Calculated properties

amorphous HfAl2O5, reaction Al-O + H2 → Al-H + H-O of one molecule with one Al-O bond, at one 1.82 Å bond picked as typical, with the attacked Al bonded to 5 O, and the leaving O to 3 Al at angles of 98° and 132° to the bond, with the molecule beside it, before it reacts; r2SCAN+rVV10 (remark: a learned potential made the glass; other bonds change too); Al–O distance (attacked atom to leaving atom) 1.80 Å; separation between the Al under attack and the incoming molecule's attacking H 2.34 Å; H(attacking)–H(transferred) distance 0.75 Å; d(O_leaving–H_transferred) 2.32 Å
perovskite SrTiO3 with 2 Ba for Sr and 2 Hf for Ti in 8 formula units, one quasi-random cell, stress-free, space group Cc, pseudocubic axes a ≤ b ≤ c; r2SCAN+rVV10 (remark: not checked against measurements; the cell is polar, so this may be a frozen ferroelectric's response; omits the quantum motion that keeps real SrTiO3 non-polar; includes local shifts around the defects); ionic polarisation (point-charge model, formal valences) 17.4 μC/cm²
2H-moly disulfide, Ti(Mo)–O(S), 2H polytype, at the measured lattice, charge -1, Cs symmetry, local vibrational mode: the highest of 3; r²SCAN; harmonic frequency ω 556 cm⁻¹; harmonic vibrational frequency with ¹⁸O substituted for ¹⁶O at the defect O atom 530 cm⁻¹
dissociation of adsorbed SiHBr₂ into SiHBr* and Br* on Si-terminated Mo₅Si₃(110); r2SCAN+rVV10//rev-vdW-DF2 (remark: not checked against measurements); reaction energy at infinite separation of the adsorbed species -0.37 eV
amorphous ternary oxide containing indium and gallium in a mole ratio of 1 to 2, O atom (bonded to 1 In and 2 Ga; 3.12 Å from the defect) at an O vacancy holding two H (charge +2; as one H on metal and a hydroxyl; the missing O was bonded to 2 In and 1 Ga; nearest metals Ga at 1.9 Å, In at 2.7 Å, Ga at 3.0 Å, Ga at 3.2 Å and In at 3.4 Å); LAK on r2SCAN geometries (remark: such values missed their lab check; a learned potential made the glass); oxygen-17 quadrupolar coupling C_Q 3.87 MHz
4H-carborundum (P6₃mc), pair made of a vacant C site and a vanadium dopant on a Si site, 4H polytype, charge +2, spin 1/2, on the hexagonal site of C and the quasi-cubic site of Si, about Cs symmetry; r2SCAN on HSE06 geometries; N↑ − N↓ summed over all C atoms -0.04 electrons; N↑ − N↓ summed over all Si atoms 0.07 electrons; N↑ − N↓ summed over all V atoms 0.97 electrons
interstitial H near the SiO₂/Al₀.₂₅Ga₀.₇₅N interfaces on both polar faces, 2.4 Å into the amorphous SiO2 from interface 1, the metal face, (0001), of Al0.25Ga0.75N against SiO2, bonded to 1 O at charge +1, bonded to 1 Al + 1 Si at charge -1; HSE (remark: one site in one model; one charge is only metastable; the H stays a proton, with its electrons on the stack's own atoms; this method missed its lab check); thermodynamic charge-state transition energy (+1/0) from the valence band top of Al₀.₂₅Ga₀.₇₅N 3.85 eV; thermodynamic transition level (+1/0), energy below the conduction band edge of Al₀.₂₅Ga₀.₇₅N -0.13 eV; +1/0 CTL referenced to the VBM of amorphous SiO₂ 4.85 eV; energy from the +1/0 transition level up to the amorphous SiO₂ CBM 2.62 eV
hydroxylated (001) face of monoclinic-phase HfO₂ bearing 7.6 bridging OH groups per square nanometer, F atom (bonded to Mo; F-Mo 1.84 Å; one of 2 alike) of intact adsorbed MoF6, coverage 0.95 per nm²; r2SCAN ΔSCF on r2SCAN+rVV10 geometries (remark: not checked against measurements; at best metastable, as a reacted form is lower); initial-state component of the F 1s binding energy shift with respect to F bound to Mo in gaseous MoF₆ -1.42 eV
chlorinated α-Al₂O₃(0001) with 5.1 terminal Cl/nm² and 5.1 bridging OH/nm², reaction O-H* + ZrCp(NMe2)3 → O-Zr(C5H5)(NMe2)2* + HNMe2 (first ligand exchange), 1.37 nm² cell; ωB97M-V//r2SCAN+rVV10 (remark: r2SCAN+rVV10 missed its lab check on barriers; a higher saddle may lie on the way; a lower path may exist; the saddle covers only a later part of the step); transition-state energy relative to an intermediate 4.45 eV; TS energy vs. separated reactants 1.52 eV
near-interface C vacancy at nitrided SiO₂ on the polar faces of 4H-SiC, 5.8 Å into the 4H-SiC from interface 2, the C face, (000-1), of 4H-SiC against nitrided SiO2, at a site bonded to 4 Si; HISS (remark: one site in one model; shallow levels aren't counted); lowest-formation-energy charge state with the Fermi level at the valence band edge of 4H-SiC 2 e; equilibrium defect charge with E_F aligned to the bottom of the conduction band of 4H-SiC -2 e
amorphous InGaZnO₄ surface with 6.9 OH groups per nm², band of the O-H stretch of weakly hydrogen-bonded OH bonded to Ga and W (one mode per cell) at the reacting site after the step O-H* + WF6 → O-WF5* + HF, 1.2 nm² cell; r2SCAN+rVV10 (remark: such values missed their lab check in r2SCAN+rVV10; one small patch, and a learned potential made the glass; the product may have lower forms; rough for a hydrogen-bonded group); band position with Morse anharmonic correction 3447 cm⁻¹
amorphous indium gallium zinc oxide with an atomic ratio of In:Ga:Zn = 1:2:1, Ga atom (neighbours O at 1.90, 1.92, 1.99 and 2.01 Å; H at 1.63 Å; nearest metal Ga at 2.84 Å; 1.63 Å from the defect) at interstitial H (charge -1; as H on metal; nearest metals Ga at 1.6 Å, Ga at 1.8 Å, Ga at 2.8 Å, In at 3.0 Å and Ga at 3.2 Å); LAK ΔSCF on r2SCAN geometries (remark: not checked against measurements; a learned potential made the glass; usually not the lowest form at this charge; without the cell's charged background, about 0.2 eV higher per unit of positive charge); ΔE_B(Ga 2p) with respect to the pristine-film Ga average -0.60 eV
monolayer α-In₂Se₃-type GaInTe₃ whose planes run Te, Ga, Te, In, Te from the bottom, the polar form is the one with its fourfold metal below, in the reversed form with its fourfold metal above, on the polar form's lattice; r²SCAN (remark: not checked against measurements; the reversed form is unstable); valence band edge E_v relative to the vacuum above the top surface -4.837 eV; conduction band edge with respect to the vacuum level above the slab -4.295 eV
amorphous SiO₂ with 1.4 free OH groups per nm², one impact of a neutral 25 eV Ne atom, incident along the normal, on a line that passes 0.34 Å from O 0.6 Å below the top and 1.46 Å from Si 1.2 Å below the top, slab at 0 K, depths below the host's highest atom, negative above it; r2SCAN molecular dynamics (remark: one trajectory, not a mean; a learned potential made the glass); instantaneous penetration depth of the projectile at 0.8 fs -2.17 Å; instantaneous penetration depth of the projectile at 5.1 fs -1.53 Å; instantaneous penetration depth of the projectile at 9.4 fs -0.88 Å; instantaneous penetration depth of the projectile at 13.6 fs -0.41 Å; instantaneous penetration depth of the projectile at 16.9 fs -0.24 Å; instantaneous penetration depth of the projectile at 29.6 fs -0.04 Å
interfacial Mo in the Cu(111)/N-TaN(0001) coincidence interface (N-terminated TaN, WC structure type), one solute atom per 0.66 nm², matched at 4:3 surface cells, rotated by 30°, TaN strained by -0.6% and -0.6%; r²SCAN (remark: not checked against measurements; an idealized interface, with no sites tried inside the TaN; the two sides sheared, so it depends on the coverage; the fracture surfaces are metastable); free-surface segregation energy of a solute from a substitutional site in bulk Cu to the TaN fracture surface (negative if bound) -3.04 eV
substitutional Co–Te vacancy complex, with Co at the Mo site, in freestanding monolayer 2H-MoTe₂; HSE (remark: such sites, shapes and spins missed their lab check); Co–Te bond length to the nearest neighbor (q = +2) 2.54 Å; Co Bader charge, charge state +2 0.32 e; Co–Te bond length to the nearest neighbor (q = +1) 2.51 Å; Co Bader charge, charge state +1 0.25 e; Co–Te bond length to the nearest neighbor (q = 0) 2.51 Å; Co Bader charge, charge state 0 0.12 e